{"compound": "LiZn₂ScS₄", "space_group": "P3̄m1", "method": "r²SCANh", "total magnetic moment per atom [μ_B/atom]": 0.00}
{"compound": "Bi₂SnSe₄", "space_group": "R3̄m", "method": "r²SCAN+rVV10", "total magnetic moment per atom [μ_B/atom]": 0.00}
{"compound": "HfZr₂N₄", "space_group": "C2/m", "method": "r2SCAN", "total magnetic moment per atom [μ_B/atom]": 0.00}
{"compound": "Ca₂CuSn₂As", "space_group": "R3m", "method": "r2SCAN", "total magnetic moment per atom [μ_B/atom]": 0.00}
{"compound": "LiCa₄AuSi₂", "space_group": "I4/mcm", "method": "r2SCAN", "total magnetic moment per atom [μ_B/atom]": 0.00}
{"compound": "Ca₃HfO₅", "space_group": "P6₃/mmc", "method": "r2SCAN", "total magnetic moment per atom [μ_B/atom]": 0.00}
{"compound": "YTa₃N₆", "space_group": "Cmcm", "method": "r2SCAN", "total magnetic moment per atom [μ_B/atom]": 0.00}
{"compound": "BaTiAs₂", "space_group": "Cccm", "method": "r2SCAN", "total magnetic moment per atom [μ_B/atom]": 0.00}
{"compound": "CoTi₂Te₅", "space_group": "P3̄m1", "method": "r²SCAN+rVV10", "total magnetic moment per atom [μ_B/atom]": 0.03}
{"compound": "Nb4Si", "space_group": "P4bm", "method": "r2SCAN", "total magnetic moment per atom [μ_B/atom]": 0.00}
{"compound": "ScSiCN", "space_group": "P6₃mc", "method": "r2SCAN", "total magnetic moment per atom [μ_B/atom]": 0.00}
{"compound": "NiFeVO₅", "space_group": "C2/c", "method": "r²SCAN+U", "total magnetic moment per atom [μ_B/atom]": 0.00}
{"compound": "La2Ni2Se5", "space_group": "P42/m", "method": "r²SCAN+rVV10", "total magnetic moment per atom [μ_B/atom]": 0.00}
{"compound": "Ca₃Hf₂Ge", "space_group": "P2₁/m", "method": "r2SCAN", "remark": "the magnetic order is undecided", "total magnetic moment per atom [μ_B/atom]": 0.02}
{"compound": "Ca2Cu5Co4AuGe4O24", "space_group": "P222", "method": "HSE06", "total magnetic moment per atom [μ_B/atom]": 0.05}
{"compound": "InAlSnO4", "space_group": "P21/m", "method": "r²SCAN+rVV10", "total magnetic moment per atom [μ_B/atom]": 0.00}
{"compound": "Mg₄V₃O₇", "space_group": "R3̄", "method": "r²SCANh", "total magnetic moment per atom [μ_B/atom]": 0.00}
{"compound": "Co₃B₂", "space_group": "Pnma", "method": "r2SCAN", "remark": "the magnetic order is undecided", "total magnetic moment per atom [μ_B/atom]": 0.00}
{"compound": "Cu₃AlAs₂", "space_group": "I4̄2d", "method": "r²SCAN+rVV10", "total magnetic moment per atom [μ_B/atom]": 0.00}
{"compound": "Y₃B", "space_group": "Pnma", "method": "r2SCAN", "total magnetic moment per atom [μ_B/atom]": 0.49}
{"compound": "SrPdSc₂O₆", "space_group": "P6₃/mcm", "method": "r2SCAN", "total magnetic moment per atom [μ_B/atom]": 0.00}
{"compound": "Ru3Pt3Ga", "space_group": "P63/m", "method": "r2SCAN", "total magnetic moment per atom [μ_B/atom]": 0.00}
{"compound": "K₂Nb₄O₁₁", "space_group": "P1", "method": "PBEsol", "total magnetic moment per atom [μ_B/atom]": 0.00}
{"compound": "Ca2NiMoO6", "space_group": "Cmc21", "method": "r²SCAN+U", "total magnetic moment per atom [μ_B/atom]": 0.00}